Calculated properties

According to DFT (r2SCAN), SrCaHfSnO6 (space group F-43m) has a density of 6.42 g/cc. According to DFT (r2SCAN), Sc6Zr2O (space group C2/m) has a density of 4.05 g/cc. According to DFT (r2SCAN), SrZn2SnGe (space group I4mm) has a density of 6.05 g/cc. According to DFT (r2SCAN), PrZr3F15 (space group R3m) has a density of 4.26 g/cc. At the DFT (r2SCAN) level, Ti2NiRhSb2 (space group R3m) shows a density of 7.63 g/cc. At the r²SCAN+rVV10 level, C16H20N10O8Zn (space group P-1) shows a density of 1.58 g/cc. According to DFT (r2SCAN), U2Pt2Sn (space group P42/mnm) has a density of 14.5 g/cc. At the DFT (r2SCAN) level, La2MnPt3Sb4 (space group P-4m2) shows a density of 10.1 g/cc.